Calculated properties

When Ge6SSe4Te [P3m1] is calculated with r2SCAN meta-GGA, the a-axis lattice constant is 3.940 Å and the unit-cell parameter c is 21.35 Å.